First-principles data

Formula	Symmetry	Case	Functional	Remark	Result
a free-standing (101) film of 8 cation layers cut from polar orthorhombic (Pca21) Hf0.5Zr0.5O2	-	polar axis c, Hf and Zr in alternate planes, at -3% biaxial strain, with 1 × (OH⁻ added on the positive face and H⁺ added on the negative face) per 35 Å² cell	r2SCAN+rVV10	not checked against measurements; the bare film is only metastable; sensitive to the arrangement of H	ionisation potential shift relative to the clean slab (measured from the bulk valence band maximum, averaged over the two faces) -0.41 eV
dissociation of adsorbed Co(CH₂CHCH₂)(CO)₃ into Co(CH₂CHCH)(CO)₃* and H* on Si-terminated CoSi₂(111) bearing 5.4 CH₃ per nm²	-	1.49 nm² cell	RPBE//rev-vdW-DF2	the surface itself rearranges; it binds differently on the clean surface	ΔΔE_TS (covered − clean, each vs. gas phase) 0.79 eV
β-gallia	-	Se_O, on the O site with 3 Ga neighbours at a mean 1.91 Å, net spin 0 μB at charge +2 and 1 μB at charge +1	HSE06	a lower electronic state was found; one charge is never the lowest (negative U); one vibration describes it poorly; from an extrapolated curve; such values missed their lab check	Huang–Rhys factor in charge state +1, starting from the geometry of charge state +2 62
bare α-Al2O3(0001)	-	surface O atom (bonded to 3 Al, and to Ti of the adsorbate; 0.1 Å below the adsorbate-free surface's top heavy atom; one of 3 alike) beside intact adsorbed Ti(OMe)4, coverage 0.73 per nm²	HSE06 ΔSCF on r2SCAN+rVV10 geometries	its lab check passed, but had no case like this	E_B(O 1s) (adsorbate-free surface E_vac = 0, calibrated to one experimental line) 535.81 eV; XPS chemical shift of O 1s from the substrate component 0.58 eV
β-Si₃N₄(0001) surface terminated with 6.0 NH₂ and 6.0 NH per nm²	-	band of the rock of NH2 bonded to Si (the lower in wavenumber of 2 such; one mode per cell) at the reacting site after the step N-MoF5* + NH3 → N-MoF4(NH2)* + HF (earlier: MoF6 binds at N-H and loses F as HF; one surface proton had also moved), 1.5 nm² cell	r2SCAN+rVV10	the product may have lower forms	portion of the band attributable to the stated motion 78 %
4H-SiC	P63mc	Be on Si's site next to P on Si's site, in its lowest form at each charge	r2SCAN	not checked against measurements	V_rel (q = -1, E_F = VBM) -3.6 Å³; defect relaxation volume in charge state -1 at E_F = E_CBM -3.9 Å³; formation energy shift per percent of tensile biaxial (001) strain, q = -1, at E_F = E_V 129 meV/%; minimum ∂E_form/∂ε over orientations, uniaxial tension along [100] with lateral relaxation, charge state -1, Fermi level at E_v 48 meV/%; max. dE_f/dε over orientations (uniaxial stress ∥ [100], tensile ε > 0, q = -1, E_F = E_VBM) 53 meV/%
gallium antimonide	-	Ga_Sb, net spin 0 μB at charge 0 and 1 μB at charge -1	HSE06	the spin is unsure; depends on the cell's size; such energies were too low in their lab check	classical (Franck-Condon) emission energy for radiative electron capture at charge 0 0.65 eV; Franck-Condon photoionization energy for electron release from charge -1 0.70 eV; vertical luminescence energy for valence-band hole capture, initial defect charge -1 0.07 eV; vertical hole photoionization energy of the defect in charge state 0 0.12 eV
a-InGaO (In:Ga = 1:1)	-	Ga atom (bonded to 5 O; 3.43 Å from the defect) at an O vacancy holding one H (charge +1; as H on metal; the missing O was bonded to 2 In and 2 Ga; nearest metals Ga at 2.1 Å, In at 2.2 Å, Ga at 2.4 Å, In at 2.9 Å and In at 3.4 Å)	r2SCAN	such values missed their lab check; a learned potential made the glass; the structure isn't a minimum in HSE06	NQCC C_Q for Ga-71 7.2 MHz; electric field gradient asymmetry parameter 0.33
near-surface N diffusion into the Al-terminated Al₃Ti(110) slab	-	1.4 N atoms/nm², from its most stable site on the surface to that up to 2.15 Å deep	rev-vdW-DF2 + harmonic transition-state theory	not checked against measurements	log₁₀[k(200 °C)/s⁻¹] 3.4; log₁₀[k(300 °C)/s⁻¹] 5.1; log₁₀[k(400 °C)/s⁻¹] 6.3
intermediate in the aqueous oxidation of the Ge-Si bond of GeH3-SiH3 (a cluster model of SiGe) by H2O2 with HF	-	3 further explicit waters, etchant at 1 mol/L, its parts already together, multistep oxidation; at this point: with the bond whole	B3LYP-D4/C-PCM	-	Ge(central)–Si(leaving) bond length 2.418 Å
amorphous Ga-Zn oxide (Ga:Zn = 5:1)	-	O atom (bonded to 3 Ga; 3.91 Å from the defect) at interstitial H (charge +1; as a hydroxyl; nearest metals Ga at 2.4 Å, Ga at 2.5 Å, Ga at 2.5 Å, Zn at 3.0 Å and Ga at 3.1 Å)	HSE06 on r2SCAN geometries	such values missed their lab check; a learned potential made the glass	nuclear quadrupole coupling constant C_Q of ¹⁷O 4.46 MHz
hafnon (hafnium orthosilicate)	-	V_O–Ti_Hf pair, charge -1, spin 1/2, about Cs symmetry	HSE06	-	total spin population on the Hf atoms 0.00 electrons; total spin population on the O atoms 0.06 electrons; total spin population on the Si atoms -0.01 electrons; total spin population on the Ti atoms 0.95 electrons